DFT results

When a (110)-oriented Fe3Pt2Pd surface [P4/mmm] (film thickness 7.6 Å) is calculated with r2SCAN meta-GGA, the density of states within about 0.2 eV of the Fermi energy is 0.815 states/eV per atom, the electron spin polarization in an energy window around EF is -61.47 % and the largest local spin magnetic moment μ_spin is 3.338 μ_B. When a sheet of HfVS2Se2 [C2/m] (1 layer) is calculated with rVV10, the average nearest-neighbour interatomic distance is 2.499 Å, the z_max − z_min of the atomic positions is 3.190 Å, the unit-cell edge length a is 3.546 Å and the b lattice parameter is 6.174 Å.